Crystal & Case & Functional & Remark & Overall reaction energy per atom removed [eV] \\
\hline
amorphous HfF4 & reaction Hf* + 4 F* + 3 Si(CH3)3(OCH3)(g) → Hf vacancy + HfF(OCH3)3(g) + 3 SiF(CH3)3(g) at a top Hf atom (originally bonded to 6 F), 1.39 nm² cell & RPBE//r2SCAN+rVV10 & r2SCAN+rVV10 missed its lab check on which materials etch; one site of one small amorphous model & 0.34 \\
rutile-structured SnO2(110) after surface fluorination to 9.3 F/nm² & reaction Sn* + 4 F* + 3 Hdmae(g) → Sn vacancy + SnF(dmae)3(g) + 3 HF(g) (dmae = 2-dimethylaminoethoxide) at a top Sn atom (originally bonded to 5 O and 1 F), 1.29 nm² cell & RPBE//r2SCAN+rVV10 & r2SCAN+rVV10 missed its lab check on which materials etch; sensitive to the slab's thickness & 3.36 \\
clean CoO(100) surface & reaction Co* + 2 HCl(g) + PMe3(g) → Co vacancy holding 2 H + CoCl2(PMe3)(g) at a top Co atom (originally bonded to 5 O), 1.42 nm² cell & HSE06-D3(BJ)//r2SCAN+rVV10 & not checked against measurements; a structure isn't fully relaxed; another spin state is close in energy & -1.17 \\
glassy HfOF2 & reaction Hf* + 4 F* + Hacac(g) → Hf vacancy + HfF3(acac)(g) + HF(g) at a top Hf atom (originally bonded to 6 F), 1.39 nm² cell & ωB97M-V//r2SCAN+rVV10 & r2SCAN+rVV10 missed its lab check on which materials etch; one site of one small amorphous model & 2.68 \\